DFT results

When Al4 Co2 Sc3 in P-6, hexagonal (ISPIN = 1) is calculated with r2SCAN-L, the theoretical bandgap energy is 0.0 eV. We ran r2SCAN on Cu2ZnSnSSe3 in P1 (-1% uniaxial strain along [001]) and found that its theoretical bandgap energy is 0.2 eV. As measured, Cu2ZnSn(S0.25Se0.75)4 (alloy, kesterite, I-4) has an optical gap of 1.1 eV (film, solar cell absorber, S/(S+Se) ratio by EDS, external quantum efficiency). When Co1 La1 Pb6 in P4/mmm, tetragonal is calculated with BEEF-vdW, the theoretical bandgap energy is 0.0 eV. When O8 P2 Pb1 Ti1 in C2/m, monoclinic is calculated with PBEsol+U, the theoretical bandgap energy is 3.0 eV. When a sheet of AgF (-2% biaxial strain in its plane) is calculated with HSE06, the theoretical bandgap energy is 1.5 eV. We ran r2SCAN on As1 Ga3 P1 Sb1 in P3m1, trigonal (P3m1 site ordering, fraction of unlike pairs = 33%) and found that its theoretical bandgap energy is 0.0 eV. We ran HSE06 on Mo1 Ni1 O4 in Cmcm, orthorhombic (AFM ↑↓↑↓) and found that its theoretical bandgap energy is 4.4 eV. In the lab, Mo1 Ni1 O4 (C2/m) shows a band gap of 2.0 eV. We ran HSEsol on Ta1 Te8 W3 in P-6m2, hexagonal and found that its theoretical bandgap energy is 0.0 eV.